According to SevenNet-l3i5 (machine-learned potential), CuLaBaS<sub>2</sub>Se (Cmcm, no. 63) (remark: without LO-TO splitting) has a highest zone-center phonon of 252 cm-1. At the DFT (PBEsol) level, In<sub>2</sub>ZnAg (R-3m, no. 166) (remark: without LO-TO splitting) shows a highest zone-center phonon of 176 cm-1.